At the PET-OMAD-S (machine-learned potential) level, PtSn$_3$S$_8$ [No. 166] (+1.6% biaxial strain in the (0001) plane) shows a minimum optical phonon frequency ω$_{min}$ at the Γ point (imaginary modes negative) of 59.24 1/cm.
At the DFT-PBE level, ordered Ga$_{0.5}$Al$_{0.5}$P [No. 115] shows a volume of 20.9 Å³/atom.
According to DFT-PBEsol, YSbO$_4$ [No. 141] (remark: doubtful) has a hole eff. mass (directional harmonic avg.) of 1.734 m_e.
At the PBE+U level, SnZnMnO$_4$ [No. 62] shows a volume of 13.1 Å³/atom.